DFT results

a Si dangling bond (backed by two Si and one O) near the interface of Al2O3 on Si(001), 0.6 Å into the Si from interface 2, the lower (001) face of Si against Al2O3, total charge 0, reaction: Si• + NH3 → Si-NH2 + H
functional: r2SCAN+rVV10
remark: one path at one site in one model; the bonds that change differ from those named; the released atom ends up bonded, not free; not checked against measurements
relative energy of the transition state (zero: separated neutral dangling bond and NH₃ gas molecule): 0.30 eV
final-state energy relative to the isolated neutral dangling bond and gas-phase NH₃: -0.71 eV

SiO₂/Si(110), Si dangling bond (backed by three Si, a centre of the Pb family) near the interface, 0.9 Å into the Si from interface 1, total charge 0, reaction: Si• + NH3 → Si-NH2 + H
functional: r2SCAN+rVV10
remark: one path at one site in one model; the bonds that change differ from those named; the released atom ends up bonded, not free; not checked against measurements
relative energy of the transition state (zero: separated neutral dangling bond and NH₃ gas molecule): 0.41 eV